Calculated properties

Compound  Symmetry  Case  experiment  Theory  Remark  Result
rhombohedral scandium nitride (Sc₃N₂)  R3̄m, no. 166  -  -  PET-OMat-S (machine-learned potential)  -  bulk modulus B 115 GPa
rhombohedral ordered Ga₀.₆Al₀.₄P  R3m, no. 160  -  -  DD-r2SCANH  -  theoretical direct band gap 2.962 eV
tetragonal Co-Fe compound CoFe₈  I4/mmm, no. 139  -  -  r²SCAN  -  volume 9.9 Å³/atom
tetragonal gold boride (AuB)  I4/mmm, no. 139  -  -  rev-vdW-DF2  -  density of states within about 0.2 eV of the Fermi energy 0.263 states/eV per atom; average electron speed at the Fermi level 10.06 10⁵ m/s
matlockite-type BaFCl  P4/nmm  +3.6% shear strain between [001] and [110]  -  PET-MAD-S 1.6 (machine-learned potential)  without LO-TO splitting  highest optical phonon frequency at Γ 280 cm-1
tetragonal barium nickel phosphide (BaNi₂P₂)  I4/mmm, no. 139  at 4.5 GPa  -  r²SCAN  -  volume 17.5 Å³/atom
cubic magnesium lanthanum nitride (MgLa₃N)  Pm3̄m, no. 221  -  -  HSE06  doubtful: the average over energy may be far from the value at the Fermi level itself, and can even change the other way  density of states within about 0.2 eV of the Fermi energy 0.732 states/eV per atom
monoclinic P₂S  C2/m, no. 12  -  -  rVV10  -  volume 22.5 Å³/atom
tetragonal Ag-Cu-Al compound Ag₃CuAl₄  P4/mmm, no. 123  -  -  PBEsol  -  density of states within about 0.2 eV of the Fermi energy 0.380 states/eV per atom
L12 AuCu₃  -  -  formation enthalpy -26.8 kJ/mol, or -0.0694 eV/atom (L12)  PBEsol  -  formation energy per atom -0.05 eV per atom
HfO2  Pmn21  +1.12% shear strain between [100] and [010]  unstrained HfO2 (phase not stated): static permittivity 24  PBEsol  -  low-frequency dielectric constant 20.8
tetragonal titanium zinc silicide (TiZn₂Si)  P4/mmm, no. 123  -  -  r²SCAN  -  density of states within about 0.2 eV of the Fermi energy 0.275 states/eV per atom; average electron speed at the Fermi level 6.611 10⁵ m/s; Drude plasma energy ħω_p averaged over directions 5.178 eV; basal-plane Drude plasma energy ħω_p 5.510 eV; ωp ∥ c 4.439 eV; directionally averaged resistivity–mean free path product 14.81 10⁻¹⁶ Ω m²
orthorhombic La-Al-Pb compound La₂AlPb  Amm2, no. 38  -  -  r²SCAN  -  volume 31.8 Å³/atom
Rh2PdAuNi4Ge4  I4mm  -0.8% biaxial strain in the (001) plane  -  r2SCAN+SOC  -  theoretical electronic band gap 0.00 eV
monoclinic InGaB₂N₃Sb  Cm, no. 8  -  -  MACE-MPA-0 (machine-learned potential)  -  formation energy per atom -0.35 eV per atom
tetragonal MgB₂GeN₄  I4̄2m, no. 121  -2.4% uniaxial strain along [100]  -  evGW0@r2SCAN  -  theoretical electronic band gap 4.45 eV